First-principles data

formula; space group; theory; remark; result
Pb4Cd2Se3S3; C2; DFT-r2SCAN; -; "directional harmonic mean hole mass ⟨1/m_h*⟩⁻¹ 0.279 m₀; highest Γ-point phonon frequency of the simulation cell 213.5 cm^-1"
Ca2Al2Se5; Ima2; MS-B86bl; -; directional harmonic mean hole mass ⟨1/m_h*⟩⁻¹ 0.551 m₀
MgCd3Hg2Se2Te4; P1; DFT-PBEsol; doubtful: it relaxed to a cell whose proportions differ from the given one's by over 8%; "directional harmonic mean hole mass ⟨1/m_h*⟩⁻¹ 0.092 m₀; Voigt–Reuss–Hill shear modulus 14.01 GPa; VRH Young's modulus 37.95 GPa; highest Γ-point phonon frequency of the simulation cell 263.2 cm^-1; Cd2HgSeTe2–Mg2HgSeTe2 mixing energy (Cm endmembers as reference) -2.791 meV/atom; Hill-averaged Poisson ratio 0.354"
CuAlI4; I-4; DFT-r2SCAN; doubtful; directional harmonic mean hole mass ⟨1/m_h*⟩⁻¹ 1.406 m₀
Ca3NF3; P2_1/m; DFT-PBEsol; doubtful; directional harmonic mean hole mass ⟨1/m_h*⟩⁻¹ 1.661 m₀
NaF3; R-3m; TASK; doubtful; directional harmonic mean hole mass ⟨1/m_h*⟩⁻¹ 7.729 m₀
Ga5AlSb5As; P3m1; MS0; doubtful: the gap is so narrow that the bands may be inverted; directional harmonic mean hole mass ⟨1/m_h*⟩⁻¹ 0.070 m₀
GeSnSSe; Cm; DFT-r2SCAN; doubtful: it relaxed to a cell whose proportions differ from the given one's by over 8%; "directional harmonic mean hole mass ⟨1/m_h*⟩⁻¹ 0.745 m₀; Voigt–Reuss–Hill shear modulus 13.73 GPa; VRH Young's modulus 33.88 GPa; Hill-averaged Poisson ratio 0.234; longitudinal sound speed in the polycrystalline material 2.840 km s⁻¹"
Y2Ga2AlAs5; R3m; DFT-r2SCAN; -; directional harmonic mean hole mass ⟨1/m_h*⟩⁻¹ 0.287 m₀
PdSe2Br2Cl4; P-1; TASK; -; directional harmonic mean hole mass ⟨1/m_h*⟩⁻¹ 1.628 m₀
Pb3SnTe4; R-3m; optB86b-vdW; doubtful; directional harmonic mean hole mass ⟨1/m_h*⟩⁻¹ 0.103 m₀
Ca4Sc6O13; I-43m; HSE12s; doubtful; directional harmonic mean hole mass ⟨1/m_h*⟩⁻¹ 7.945 m₀